According to rev-vdW-DF2, CC(O)O on Pt(111) has a closest C(ads)–Pt(surf) contact of 1.96 Å, a closest O(ads)–Pt(surf) contact of 2.12 Å, a d_C–C of the adsorbed species of 1.52 Å and a max. C-O bond length (adsorbate) of 1.33 Å.